Compound, Space group, Method, Result
LaPtAuSn2, P4/nmm, r2SCAN, electric field gradient V_zz at La 4.20 ×10²¹ V/m²; La quadrupolar asymmetry parameter η_Q 0.00; absolute value of the nuclear quadrupole coupling constant of lanthanum 20.9 MHz; highest NQR transition frequency for La 4.48 MHz
CuGe, #194, r2SCAN, electric field gradient V_zz at Cu -2.81 ×10²¹ V/m²; Cu quadrupolar asymmetry parameter η_Q 0.00; absolute value of the nuclear quadrupole coupling constant of copper 15.0 MHz; highest NQR transition frequency for Cu 7.48 MHz; electric field gradient V_zz at Ge 4.45 ×10²¹ V/m²; Ge quadrupolar asymmetry parameter η_Q 0.00
CuIn₅Te₈, #5, r²SCAN+rVV10, electric field gradient V_zz at Cu -0.41 ×10²¹ V/m²; Cu quadrupolar asymmetry parameter η_Q 0.91; absolute value of the nuclear quadrupole coupling constant of copper 2.20 MHz; highest NQR transition frequency for Cu 1.24 MHz
Ta₂Nb₄Ga₃C₃, #15, r2SCAN, electric field gradient V_zz at Ta 8.19 ×10²¹ V/m²; Ta quadrupolar asymmetry parameter η_Q 0.05; absolute value of the nuclear quadrupole coupling constant of tantalum 628 MHz; highest NQR transition frequency for Ta 135 MHz